First-principles data

the Cl-loss channel forming AsO₂⁻ in DEA to gaseous AsO₂Cl was studied in B2GP-PLYP-D3(BJ)//ωB97X-D3(BJ) (remark: not checked against measurements), where its thermochemical onset at 0 K equals -0.96 eV.

Within ωB97M-V//r2SCAN+rVV10 with a CCSD(T) cluster correction, the reaction OH* + phenol → OPh* + H2O on methylated amorphous SiO2 (a model of SiOCH), with 2.8 Si-CH3 and 1.4 OH per nm² (1.45 nm² cell) (remark: r2SCAN+rVV10 missed its lab check on barriers; one patch of a glass that a learned potential made; the slab may have a lower form) is found to have a TS energy relative to separated reactants of 0.68 eV.

Within DFT (PBEsol), tetragonal LaRh₂B₂C [No. 139] (r2SCAN structure) is found to have a product of bulk resistivity and electron mean free path for current along a, with constant mean free path of 12.2 ×10⁻¹⁶ Ω m², a ρ₀λ product along c (constant mean free path approximation) of 18.1 ×10⁻¹⁶ Ω m² and a ratio λ/⟨σ⟩ of mean free path to direction-averaged conductivity (constant λ) of 13.7 ×10⁻¹⁶ Ω m².

the EI fragmentation pathway HfO + e⁻ → Hf⁺ + O + 2e⁻ (gas phase) was studied in r2SCAN-D4//ωB97X-D3(BJ) (remark: not checked against measurements; includes a large, rough spin-orbit shift; an atom's spin-orbit lowering may be too small), where its thermochemical onset at 0 K equals 14.78 eV.

the gas-phase reaction AuMe(thf) → AuMe + THF (thf: tetrahydrofuran) was studied in r2SCAN-D4//PBE0-D3(BJ) (remark: this method missed its lab check), where its bond dissociation energy at 298 K (as an enthalpy) equals 87.3 kJ/mol.

Within transition-state theory on r2SCAN+rVV10, the reaction triazole → C2H3N3* (with its ring open; triazole = 1,2,4-triazole) on bare (111) face of copper (0.88 nm² cell, gas at 10 Pa) (remark: this method missed its lab check on sticking probabilities; with estimated vibrations) is found to have a log10 of the net rate per site in s⁻¹ at 150 °C, ignoring competing reactions of -8.5, a log10 of the net rate per site in s⁻¹ at 250 °C, ignoring competing reactions of -6.8, a log10 of the net rate per site in s⁻¹ at 350 °C, ignoring competing reactions of -5.5 and a log10 of the net rate per site in s⁻¹ at 450 °C, ignoring competing reactions of -4.7.

Within ωB97M-V//ωB97X-D3(BJ), gaseous WF4 (name: tungsten tetrafluoride) is found to have a singlet–triplet electronic energy gap (E_T − E_S) of 0.58 eV.

hydrolysis of the Si–O bond in the SiO₂ cluster model Si(OSiH₃)(OH)F-OSiH₃ by H2O in aqueous solution (3 further explicit waters, in pure water, associative path) was studied in ωB97M-V/C-PCM//B3LYP-D4 (remark: this method missed its lab check), where its Gibbs energy ΔG of the post-reactive complex relative to the reactants at infinite separation (25 °C) equals 25.3 kJ/mol.

the gas-phase reaction W(NEt2)6 → WH(NEt2)5 + EtN=CHMe was studied in ωB97M-V//PBE0-D3(BJ) (remark: not checked against measurements), where its enthalpy of reaction at 298 K equals 84.3 kJ/mol, its Δ_rG (298 K, 1 bar) equals 13 kJ/mol, its Δ_rG (500 K, 1 bar) equals -36 kJ/mol and its Δ_rG (700 K, 1 bar) equals -84 kJ/mol.

the second transition state in the aqueous cleavage of the Si-O bond of Si(OH)3-OH by HF2⁻ with NH4⁺ (3 further explicit waters, etchant at 1 mol/L, its parts already together, associative path; at this point: H transfer) was studied in ωB97M-V/SMD//B3LYP-D4, where its Wiberg bond index (WBI) for the Si-O bond to the departing group equals 0.48, its IAO charge on the central Si atom equals 1.92 e and its IAO atomic charge on the departing O atom equals -0.81 e.

Within HSE06 on r2SCAN geometries, interstitial silicon atom at the Frank partial dislocation bounding an extrinsic stacking fault in cubic elemental silicon (Si) [No. 227] (Burgers vector 1/3⟨111⟩, line along ⟨110⟩, fault plane (111), core structure: 5/7 ring, with every atom fourfold, one defect per 15.4 Å of line) (remark: the same calculation in r2SCAN missed its lab check) is found to have a defect–dislocation binding energy at E_F = E_V + 0.19 eV, positive for attraction of 2.04 eV and a defect–dislocation binding energy at E_F = E_V + 0.8 eV, positive for attraction of 3.12 eV.

A Ga atom (with a share of the trapped electrons; neighbours O at 1.89, 1.92 and 1.94 Å; nearest metal Ga at 2.72 Å; 1.59 Å from the defect) at an O vacancy (charge 0; the missing O was bonded to 1 In and 2 Ga; nearest metals Ga at 1.6 Å, Ga at 1.7 Å, In at 2.2 Å, In at 3.3 Å and Ga at 3.5 Å) in amorphous indium-gallium oxide (1:2 In:Ga) was studied in r2SCAN ΔSCF (remark: not checked against measurements; a learned potential made the glass), where its XPS chemical shift ΔE_b of the Ga 2p level relative to its mean in the defect-free film equals -0.81 eV.

Within rev-vdW-DF2, gaseous Zr(C7H13N2)2(NMe2)2 (C7H13N2 has SMILES CN=C(C)C=C(C)[N-]C) (from the crystal with space group P21/c, 4 formula units per primitive cell) is found to have a molecular dipole moment of 2.11 D and a ⟨Zr–N⟩ of 2.223 Å.

gaseous NiCl2(py) (name: dichloro(pyridine)nickel) was studied in ωB97M-V without VV10//ωB97X-D3(BJ), where its molecular dipole moment equals 7.64 D.

Within HSE06 hybrid DFT, H on O's site in ZrO2 [P42/nmc] is found to have a nearest-neighbour H–O distance, charge state +3 of 0.98 Å, an off-centre displacement of the H atom at charge +3 of 1.99 Å, a nearest-neighbour H–Zr distance, charge state +1 of 2.07 Å, an off-centre displacement of the H atom at charge +1 of 0.16 Å, a nearest-neighbour H–Zr distance, charge state -1 of 1.96 Å and an off-centre displacement of the H atom at charge -1 of 1.21 Å.

Within r2SCAN+rVV10, (Ga, Lu)-codoped w-AlN with Ga on 16.7% and Lu on 16.7% of cation sites (stress-free, one quasi-random Al32Ga8Lu8N48 cell, single domain) (remark: this method missed its lab check) is found to have a piezoelectric coefficient d33 of 8.6 pm/V, a piezoelectric coefficient d31 of -3.5 pm/V, a piezoelectric coefficient d15 of -3.3 pm/V and a thin-film piezoelectric coefficient d33,f along c, substrate-clamped of 5.72 pm/V.